{"formula": "low-density a-InGaZnO4 (ρ = 5.53 g/cm³)", "case": "H atom (neighbours Ga at 1.68 Å (which has 3 O), In at 1.92 Å (4 O); nearest O at 2.67 and 2.71 Å) at an O vacancy with one H 3.2 Å away (charge 0; as H on metal; the missing O was bonded to 3 In and 1 Ga; the metals nearest to the vacant site are In at 1.9 Å, Zn at 2.1 Å, In at 2.3 Å, Ga at 3.0 Å and Ga at 3.5 Å)", "xc": "HSE06 on r²SCAN geometries", "remark": "not checked against measurements; a learned potential made the glass; this form is never the stable one in HSE06", "isotropic ¹H hyperfine coupling [MHz]": 6.5, "principal ¹H hyperfine value (smallest in size) [MHz]": 5.2, "principal ¹H hyperfine value (middle in size) [MHz]": 5.5, "principal ¹H hyperfine value (largest in size) [MHz]": 8.7}